Computed values

Ti(0001) on a CaO(001) substrate by r2SCAN+rVV10 with HSE06 band edges → electron barrier 0.93 eV
CaGe on 4H-SiC(0001) by r2SCAN with HSE06 band edges (remark: this method failed its lab check) → electron barrier 0.77 eV, hole barrier 2.37 eV
LaPd3 in contact with Ga2AsP(001) by r2SCAN with HSE06 band edges (remark: this method failed its lab check) → electron barrier 1.02 eV, hole barrier 0.78 eV
Ti2AlC in contact with ZnO(0001) by r2SCAN with HSE06 band edges (remark: this method failed its lab check) → electron barrier -1.26 eV, hole barrier 3.76 eV